- reaction Rh(acac)(CO)2* → Rh(CO)2* + acac* on Rh(111) precovered with 1.3 acac per nm², 1.57 nm² cell, acac: acetylacetonate: harmonic transition-state theory on r2SCAN+rVV10//rev-vdW-DF2 (remark: the same calculation in rev-vdW-DF2 missed its lab check on clean surfaces' barriers; the slab's lower magnetic state isn't used; may be too fast, as any rise to the separated fragments isn't counted) log10 of the forward rate constant in s⁻¹ (200 °C) 0.1, log10 of the forward rate constant in s⁻¹ (300 °C) 2.6, log10 of the forward rate constant in s⁻¹ (400 °C) 4.4, log10 of the reaction probability per collision from the gas (300 °C, if the layer doesn't block it) 0.0
- Mn2(CO)10 adsorbed on the bare (111) facet of Cu, molecular adsorbate, areal density 0.67 nm⁻²: r2SCAN+rVV10 (remark: at best metastable, as a reacted form is lower in r2SCAN+rVV10) deformation energy of the surface 0.00 eV, deformation energy of the adsorbate 0.01 eV, interaction energy of the deformed adsorbate and surface -0.60 eV, nonlocal dispersion term of the adsorption energy -0.52 eV
- O vacancy in the interfacial region of orthorhombic Hf0.5Zr0.5O2(100) on amorphous SiO2, 0.3 Å into the orthorhombic Hf0.5Zr0.5O2 from interface 2, at a site bonded to 1 Hf + 1 Si + 1 Zr: DFT-HSE06 (remark: one site in one model; a metastable level; the defect moves or rebonds away from this site; this method missed its lab check) transition level above valence band of amorphous SiO2 (+1/0) 3.69 eV, transition level below conduction band of amorphous SiO2 (+1/0) 3.78 eV
- a regular Si-Si bond with added H near the interface of SiO2 on Si(001), 0.2 Å into the amorphous SiO2 from interface 2: DFT-r2SCAN (remark: one site in one model; shallow levels aren't counted; the passivant doesn't stay bonded at the defect; the defect moves or rebonds away from this site) stable charge with the Fermi level at the VBM of Si 1 e, stable charge with the Fermi level at the CBM of Si -1 e
- an In dangling bond (backed by two As and one O) with added OH near the interface of HfO2 on In-terminated InAs(001), 0.2 Å into the InAs from interface 1, the upper cation-terminated (001) face of InAs against HfO2: DFT-r2SCAN (remark: one site in one model; the passivant also bonds to other atoms; this method missed its lab check) O-H bond length (charge state 0) 0.977 Å, harmonic O-H stretch wavenumber (charge state 0) 3476 cm-1, anharmonic O-H stretch wavenumber (charge state 0) 3209 cm-1, harmonic O-D stretch wavenumber (charge state 0) 2531 cm-1, anharmonic O-D stretch wavenumber (charge state 0) 2390 cm-1
- reaction [AlH(CH3)2]3(g) + RuO4(g) → RuAl(s) + 2 Al(CH3)3(g) + 5/4 O2(g) + 3/2 H2O(g): ωB97M(2) with measured sublimation enthalpies and rev-vdW-DF2's formation energy of the solid (remark: the same calculation in ωB97M-V missed its lab check) reaction enthalpy at 298 K -1.17 eV
- unsupported (011) nanosheet comprising 8 cationic layers of orthorhombic Pca21-HfO2, polar axis c, in-plane lattice relaxed, with areas as cut, with 1 × (OH⁻ added on the positive face and H⁺ added on the negative face) per 37 Å² cell: r2SCAN+rVV10 (remark: not checked against measurements) spacing between cation layers 7 and 8 (counted from the polarization's positive face) 1.620 Å
- anatase-type TiO2 with Te occupying 4 of the Ti sites in 8 formula units, one SQS realization, zero-stress geometry, s.g. P1, axes in the parent anatase setting with a ≤ b: DFT-PBEsol (remark: not checked against measurements; the anatase cell is partly reconstructed; functionals give different forms of the anatase cell; the cell is polar, so this may be a frozen ferroelectric's response; includes local shifts around the defects) ionic polarization from formal charges 28.6 μC/cm²